DFT results

Li2MgSnTe4 in P2/m was studied in r2SCAN meta-GGA, where its density equals 5.171 g/cm³, its mean distance to the nearest neighbour equals 2.953 Å, its lattice constant a equals 7.294 Å, its lattice constant b equals 4.170 Å, its lattice constant c equals 7.447 Å and its β of the conventional cell equals 108.9 °.
Within r2SCAN meta-GGA, BaAl2O4 in I41/a is found to have a density of 4.596 g/cm³, a mean distance to the nearest neighbour of 1.918 Å, a lattice constant a of 6.277 Å, a lattice constant c of 9.363 Å and a mean distance from the Al site to its 4 nearest neighbours of 1.832 Å. As measured, BaAl2O4 (P63) has a density of 3.99 g/cm³.
In2GaAlAs4 in P3m1 was studied in r2SCAN meta-GGA, where its density equals 5.076 g/cm³, its mean distance to the nearest neighbour equals 2.520 Å, its lattice constant a equals 4.150 Å, its lattice constant c equals 13.73 Å and its mean distance from the As site to its 4 nearest neighbours equals 2.554 Å.
Within HSE06 hybrid DFT, ZnCdSe2 in P-4m2 is found to have a density of 5.370 g/cm³, a mean distance to the nearest neighbour of 2.546 Å, a lattice constant a of 4.171 Å, a lattice constant c of 11.94 Å and a mean distance from the Zn site to its 4 nearest neighbours of 2.491 Å.
Within r2SCAN meta-GGA, CsK5Bi2 in P3m1 is found to have a density of 3.260 g/cm³, a mean distance to the nearest neighbour of 3.651 Å, a lattice constant a of 6.231 Å, a lattice constant c of 11.31 Å and a mean distance from the K site to its first shell of neighbours of 3.937 Å.
TaTiCrRu in P4mm was studied in r2SCAN meta-GGA, where its density equals 10.75 g/cm³, its mean distance to the nearest neighbour equals 2.664 Å, its lattice constant a equals 3.081 Å, its lattice constant c equals 6.218 Å and its mean distance from the Ti site to its 14 nearest neighbours equals 2.849 Å.
Nb4AlSiN2 in P-6m2 was studied in r2SCAN meta-GGA, where its density equals 6.896 g/cm³, its mean distance to the nearest neighbour equals 2.336 Å, its lattice constant a equals 3.011 Å, its lattice constant c equals 13.94 Å and its mean distance from the Nb site to its 3 nearest neighbours equals 2.193 Å.
Within r2SCAN meta-GGA, B5N4As in I-4 is found to have a density of 4.231 g/cm³, a mean distance to the nearest neighbour of 1.630 Å, a lattice constant a of 6.126 Å, a lattice constant c of 3.870 Å and a mean distance from the As site to its 4 nearest neighbours of 1.906 Å.
Within r2SCAN meta-GGA, Y2NaAgS4 in Pm is found to have a density of 3.842 g/cm³, a mean distance to the nearest neighbour of 2.650 Å, a lattice constant a of 6.892 Å, a lattice constant b of 3.998 Å, a lattice constant c of 6.912 Å and a β of the conventional cell of 97.52 °.
Within rVV10, NbWTe4 in P2/m is found to have a density of 7.948 g/cm³, a mean distance to the nearest neighbour of 2.798 Å, a lattice constant a of 6.318 Å, a lattice constant b of 3.648 Å, a lattice constant c of 7.437 Å and a β of the conventional cell of 106.4 °.
Within r2SCAN meta-GGA, HfRuCuSi2 in I-4m2 is found to have a density of 9.139 g/cm³, a mean distance to the nearest neighbour of 2.440 Å, a lattice constant a of 3.745 Å, a lattice constant c of 10.35 Å and a mean distance from the Ru site to its 8 nearest neighbours of 2.505 Å.
Au2PdInSb in P3m1 was studied in r2SCAN meta-GGA, where its density equals 11.28 g/cm³, its mean distance to the nearest neighbour equals 2.765 Å, its lattice constant a equals 4.128 Å, its lattice constant c equals 7.353 Å and its mean distance from the Pd site to its 7 nearest neighbours equals 2.783 Å.
Within r2SCAN meta-GGA, AuCuGa2Se4 in I-42m is found to have a density of 6.416 g/cm³, a mean distance to the nearest neighbour of 2.434 Å, a lattice constant a of 5.641 Å, a lattice constant c of 11.64 Å and a mean distance from Se to its 4 nearest neighbours of 2.471 Å.
Within r2SCAN meta-GGA, Sc4Y3N7 in R3m is found to have a density of 5.059 g/cm³, a mean distance to the nearest neighbour of 2.324 Å, a lattice constant a of 3.306 Å, a lattice constant c of 56.66 Å and a mean distance from the Y site to its 6 nearest neighbours of 2.392 Å.
Ge2Sn2S3Se in Pm was studied in GGA-PBEsol, where its density equals 5.231 g/cm³, its mean distance to the nearest neighbour equals 2.640 Å, its lattice constant a equals 6.860 Å, its lattice constant b equals 3.936 Å, its lattice constant c equals 6.932 Å and its β of the conventional cell equals 108.9 °.
Within r2SCAN meta-GGA, InVO4 in Pnc2 is found to have a density of 5.583 g/cm³, a mean distance to the nearest neighbour of 1.811 Å, a lattice constant a of 4.983 Å, a lattice constant b of 4.665 Å, a lattice constant c of 5.878 Å and a shortest distance from In to another atom of 2.134 Å. As measured, InVO4 (phase not stated) has a density of 4.61 g/cm³ (crystalline phase).